Crystal & Symmetry & System & Method & Calculated band gap E$_{g}$ [eV] \\
\hline
Au2Ga5 & C2/c & (001) surface, 9.8 Å film & r2SCAN & 0.00 \\